Computed values

Formula & Symmetry & Method & Computed VBM–CBM gap [eV] & lab value \\
\hline
Sr2Nb2O7 & No. 36 & G0W0 with spin-orbit coupling & 4.57 & band gap = 4.0 eV (layered perovskite) \\